## Ni3AsS, (010) film, about 13 Å thick (on the ordered crystal's own axes)
r2SCAN results
work function: 4.83 eV

## Rb2TeCl6 (I4/m), (101) surface, 5.9 Å film
HSE06 results
calculated smallest direct gap: 3.880 eV

## trigonal ordered Cd0.75Hg0.25Te (P3m1)
PET-OMAD-S+D3(BJ) (machine-learned potential) results
volume: 33.1 Å³/atom

## monoclinic Nb5VCr2 (C2)
r2SCAN results
bulk modulus: 189 GPa

## Ta2W2S7Se (Cm), sheet, 2 layers
HSE06+D3(BJ) results
calculated band gap: 0.33 eV

## MoIr2Al (P4/mmm), (110) surface, 6.0 Å film
HSE06 results
calculated band gap: 0.00 eV

## monoclinic YPd4Ga8 (C2/m), neutral vacancy on the gallium sublattice (VGa) (14-fold site), 26-site supercell
HSE06 results
density of states within about 0.4 eV of the Fermi level: 0.302 states/eV per atom

## tetragonal K4H3F (I4/mmm), (100) facet, thickness t = 11.0 Å
r2SCAN results
ionization potential: 3.96 eV

## monoclinic YCuS2 (P21/c)
TPSSh results
calculated widest gap near the Fermi level: 1.974 eV
calculated gap between filled and empty levels: 1.974 eV

## monoclinic ScInGaN3 (C2), neutral scandium on the indium site (ScIn) (site 1 of 2), 36-atom cell, μ_i = μ_i(pure element)
AM05 results
remark: doubtful: it includes the strain energy of another functional's geometry
formation energy: -4.25 eV

## monoclinic CuGaOS (P21/c)
HSE06 results
calculated band gap: 1.16 eV

## orthorhombic HfNiGe2 (Pmn21), (100) facet, thickness t = 7.8 Å
r2SCAN results
surface energy: 1.35 J/m2

## rhombohedral SrAu6Si (R-3m)
r2SCAN results
volume: 21.6 Å³/atom

## rhombohedral Cd2Zn4S5Se (R3m), aluminum on the zinc site (AlZn) (site 1 of 4), 1 of 16 replaced
r2SCAN results
calculated widest gap near the Fermi level: 1.044 eV
calculated gap between filled and empty levels: 0.000 eV

## tetragonal La3Zn2Al (P4/mmm), (110) facet, thickness t = 13.0 Å
BEEF-vdW results
density of states within about 0.2 eV of the Fermi level: 0.950 states/eV per atom

## orthorhombic CsFeF4 (Pbcm)
PBEsol+U results
remark: not the ground state
largest spin moment on one atom: 4.521 μB

## wolframite-type nickel molybdate, rhodium on the nickel site (RhNi), 1 of 4 replaced
AM05 results
remark: not the ground state
net spin moment of the cell: 5 μB
largest spin moment on one atom: 1.352 μB

## B20 nickel monosilicide, copper on the silicon site (CuSi), 1 of 16 replaced
PBEsol results
substitution energy: -0.86 eV

## Mn4NiAuN2 (P-6m2)
PBEsol results
elastic constant C13: 154.5 GPa
elastic constant C33: 332.6 GPa
elastic constant C44: 90.62 GPa
largest spin moment on one atom: 2.223 μB
Poisson's ratio (Hill average): 0.317
longitudinal speed of sound in a polycrystal: 5.924 km/s

## MnAlTe4 (P2/m), sheet, 1 layer
r2SCAN+rVV10 results
formation energy: -0.26 eV/atom

## orthorhombic Ba4GaO (Pmn21)
r2SCAN results
lattice constant a: 10.96 Å
lattice constant b: 7.749 Å
lattice constant c: 5.730 Å
density: 4.333 g/cm³
mean distance to the nearest neighbour: 2.695 Å
shortest distance between two atoms: 2.505 Å

## monoclinic RbScCr2O8 (C2/m), neutral chromium self-interstitial (Cr_i), 36-site supercell
DD-RSH-CAM results
remark: doubtful
calculated widest gap near the Fermi level: 4.559 eV

## Al7P3As4 (P1), Ge substituting for As (site 4 of 4), 1 in 8
r2SCAN results
lattice constant a: 3.918 Å
lattice constant b: 6.848 Å
lattice constant c: 11.98 Å
mean distance from the doped site to its 4 nearest neighbours: 2.465 Å
change in volume per atom: 0.344 %

## monoclinic ordered Sn0.25Ge0.5Si0.25Se2 (P2)
revPBE0 results
volume: 30.6 Å³/atom